Computed values

SrTiO3 perovskite containing 1 strontium vacancy and 1 oxygen vacancy per 8 formula units, most stable configuration found, fully relaxed cell by r2SCAN+rVV10 (remark: not checked against measurements) -> energy relative to 0.875 perovskite SrTiO3 + 0.125 rutile TiO2 336.4 meV per formula unit